[r2SCAN meta-GGA] a-InGaZnO (In:Ga:Zn = 2:3:1), O atom (neighbours Ga at 1.86 Å (which has 4 O), In at 2.04 Å (5 O), In at 2.31 Å (5 O); 1.98 Å from the defect) at an O vacancy (charge +2; the missing O was bonded to 1 In and 2 Ga; nearest metals Ga at 2.2 Å, In at 2.2 Å, Ga at 2.8 Å, Zn at 3.0 Å and In at 3.1 Å) (remark: not checked against measurements; a learned potential made the glass; without the cell's charged background, about 0.2 eV higher per unit of positive charge; with the core hole its sign may differ): O 1s XPS binding energy shift (initial-state approximation) referenced to the mean of all O sites in the defect-free film = 0.43 eV, initial-state ΔBE(O 1s) vs. the same atom without the defect = 0.35 eV
[r2SCAN with half a core hole] a-InGaZnO (In:Ga:Zn = 4:1:1), O atom (of those within 4 Å) whose 1s level changes most at an O vacancy (charge +2) (remark: such values missed their lab check; a learned potential made the glass; some sites include a lasting rearrangement of the glass): standard deviation (1σ) of the O K-edge absorption centroid shift over 31 sites = 0.30 eV, 5-site average of the K-edge NEXAFS centroid shift for O bonded to 2 In and 1 Ga, with respect to the same atom in the defect-free cell = -0.21 eV, site-matched ΔEc of the O K edge relative to the pristine host, averaged over 4 sites bonded to 2 In, 1 Ga and 1 Zn = -0.27 eV, mean change in the first moment of the O K-edge absorption spectrum of each atom on introducing the defect, over the 5 O atoms bonded to 3 In = -0.23 eV, mean change in the first moment of the O K-edge absorption spectrum of each atom on introducing the defect, over the 6 O atoms bonded to 4 In = -0.29 eV, site-matched ΔEc of the O K edge relative to the pristine host, averaged over 4 sites bonded to 1 In, 1 Ga and 1 Zn = 0.17 eV
[DFT (PBEsol)] otherwise H-terminated Si(111), band of the rock of GeH3 bonded to Si (mixed with the motion of the slab's own bonds; 4 modes per cell) at the reacting site after the step Ge2H6(g) → GeH3* + GeH3* (at two neighbouring top atoms (bare Si and bare Si)), computational cell 1.2 nm² in area (remark: the product may have lower forms; less sure, as it couples to atoms that were held): ω_harm (intensity-weighted mean) = 452 cm-1
[HSE06 hybrid DFT] zinc-blende GaP [F-43m], interstitial He, in the lowest form on its migration path (remark: not checked against measurements): one third of the trace of the isotropic elastic dipole tensor, Tr(P)/3, in the 0 charge state (positive if the defect expands the lattice) = 2.3 eV
[r2SCAN+rVV10//rev-vdW-DF2] reaction Rh(EtCp)(chd)* → Rh(cyclo[C(CHCH3)CHCHCHCH])(chd)* + H* on Rh(211) precovered with 7.3 CO per nm², 1.78 nm² cell, chd: 1,3-cyclohexadiene (remark: the same calculation in rev-vdW-DF2 missed its lab check on clean surfaces' barriers; the slab's lower magnetic state isn't used): intrinsic activation energy of the surface step, from the adsorbed reactant = 0.63 eV, TS energy vs. gas-phase reactant = -2.60 eV
[r2SCAN ΔSCF] monoclinic HfO2 [P21/c], Zr on Hf's site next to interstitial N, charge +1, atom: O with 1 N at 1.46 Å, 2 Hf at 2.13 to 2.36 Å and 1 Zr at 2.23 Å, 1.5 Å from the defect (remark: such values missed their lab check): O 1s core-level shift relative to the same site in the perfect crystal = 2.40 eV, O 1s core-level shift with respect to the site-averaged pristine bulk value = 2.16 eV, initial-state component of the oxygen 1s XPS chemical shift, referenced to the same crystallographic site in the defect-free host = 2.43 eV, ΔEB(O 1s) due to final-state effects (vs. the same site in the pristine host) = -0.03 eV
[r2SCAN meta-GGA] 3C-silicon carbide, substitutional cobalt impurity at the silicon site (CoSi), total spin moment of 1 μB in the 0 charge state and 2 μB in the -1 charge state, with a metastable structure in the -1 charge state (remark: such energies were too low in their lab check): vertical emission energy for recombination of a conduction band electron with the defect in charge state 0 = 0.07 eV, vertical optical transition energy for electron ionization at q = -1 = 0.69 eV, classical (Franck-Condon) emission energy for radiative hole capture at charge -1 = 1.03 eV, vertical valence-band-to-defect transition energy, initial charge 0 = 1.66 eV
[HSE06-D3//r2SCAN+rVV10] MoCl5 adsorption on fluorinated β-Ga2O3(010) (2.9 F_t and 8.7 F_br per nm²), associative (non-dissociative) adsorption at 0.73 nm⁻² (remark: not checked against measurements; the surface is metastable, as it has a lower form; at best metastable, as a reacted form is lower in r2SCAN+rVV10): ΔE_ads (negative means binding) = -1.87 eV
[r2SCAN meta-GGA] CoSi2 [Fm-3m], Ni migration by the vacancy mechanism, starting from Ni on Si's site and a vacancy of Si, whose lowest pair has Ni moved to Co's site, rich limits set by the pure elements or spontaneous vacancies, ignoring other compounds (remark: this method missed its lab check; an upper bound; a lower path may be missing; diffusion in real samples may be far faster): activation energy of diffusion with equilibrium vacancies, Co-rich = 2.79 eV, activation energy of diffusion with equilibrium vacancies, Si-rich = 3.40 eV
[PW6B95-D3(BJ)//ωB97X-D3(BJ)] gas-phase ligand exchange InF3 + Si(CH3)3(N(CH3)2) → In(N(CH3)2)F2 + SiF(CH3)3 (remark: not checked against measurements): activation enthalpy at 298 K relative to the separated reactants on the singlet surface = -64.6 kJ/mol
[DFT (PBEsol)] bare Ir(111), band of the skeletal bend at CH bonded to two C and Ru (the higher in wavenumber of 2 such; one mode per cell) at the reacting site after the step Ru(EtCp)2 → C14H17Ru* + H* (Ru(EtCp)2 dissociates at a C-H bond of an ethyl's CH3), 1.0 nm² cell (remark: not checked against measurements; the product may have lower forms): IR intensity per cell with the field normal to the surface = 0.0 km/mol
[DD-PBE0 on r2SCAN geometries] single interstitial W atom in a-HfO2, q = +6, midgap Fermi level, mean over the most stable site in each supercell (remark: not checked against measurements; a learned potential made the glass): solution energy relative to an isolated W atom = -6.78 eV
[r2SCAN with a full core hole] amorphous In2O3, O atom (neighbours In at 2.05 Å (which has 6 O), In at 2.14 Å (6 O), In at 2.24 Å (7 O), In at 2.57 Å (6 O)), defect-free, quenched sample 6, 1 eV broadening, energy scale calibrated to ZnO's measured peak (remark: not checked against measurements; a learned potential made the glass): oxygen K-edge photoabsorption cross section at peak 1 of 2 = 1.11 Mb, σ_peak (O K-edge, 2nd of 2 peaks) = 0.82 Mb
[PBE0-D3(BJ)/SMD//B3LYP-D4] the aqueous cleavage of the Si-Si bond of SiH(SiH3)2-SiH3 (a cluster model of silicon) by HF2⁻, 1 further explicit water, etchant at 1 mol/L, associative path (remark: this method missed its lab check; with so few waters the separated reactants lie too high, so the etchant seems too reactive): Gibbs free energy of the reactant complex relative to the separated reactants at 25 °C = 36.3 kJ/mol, first transition-state free energy referenced to the reactants at infinite separation (silicon–fluorine bond formation, 25 °C) = 73.9 kJ/mol, G_rel of the 1st intermediate (adduct, T = 25 °C, referenced to separated reactants) = 68.6 kJ/mol, relative Gibbs energy ΔG of INT2 (bond cleaved, incoming group bound to the central atom, 25 °C, separated reactants as zero) = 108.6 kJ/mol, relative Gibbs energy of the post-reaction complex (25 °C, separated reactants as zero) = -18.0 kJ/mol
[r2SCAN meta-GGA] anatase TiO2 [I41/amd], Co on Ti's site, net spin 3 μB at charge 0 and 4 μB at charge -1, in a metastable form at charge 0 (remark: the same atoms are lower as another defect; the host itself traps this carrier about as well; this method missed its lab check): transition level ε(0/-1) measured from the VBM = 0.87 eV, transition level ε(0/-1) measured down from the CBM = 1.65 eV
[r2SCAN with HSE06 band edges] Ta3N5 [Cmcm], Li on Ta's site, on the 4c site with 6 N neighbours at a mean 2.08 Å (remark: a further charge may be stable): q_max (stable charge states) = 2 e